First-principles data

According to PBEsol + Boltzmann transport with a constant relaxation time, Li₂Pd (P6/mmm) (relaxed using the r2SCAN functional) (remark: the same calculation in r2SCAN missed its lab check on Hall coefficients for a constant mean free path; the lattice has imaginary phonons at 295 K in one or more functionals; so anisotropic that a polycrystal's value can lie far from the mean) has an ordinary weak-field Hall coefficient at 295 K (negative if electron-like) (field along a) of -1.01 ×10⁻¹⁰ m³/C, an ordinary weak-field Hall coefficient at 295 K (negative if electron-like) (field along c) of -0.331 ×10⁻¹⁰ m³/C and an ordinary weak-field Hall coefficient at 295 K (negative if electron-like) (averaged over directions) of -0.783 ×10⁻¹⁰ m³/C.